LAK on r²SCAN geometries predicts that an O atom (bonded to 1 Ga and 3 Zn; 3.44 Å from the defect) at interstitial H (charge -1; as a hydroxyl; nearest metals Zn at 2.4 Å, Ga at 2.5 Å, Ga at 2.6 Å, Zn at 2.7 Å and Ga at 3.0 Å) in amorphous gallium zinc oxide with an atomic Ga:Zn ratio of 1:1 (remark: such values missed their lab check; a learned potential made the glass; metals trap two of the electrons; includes a lasting rearrangement of the glass) has a quadrupole coupling C_Q of ¹⁷O of -3.19 MHz.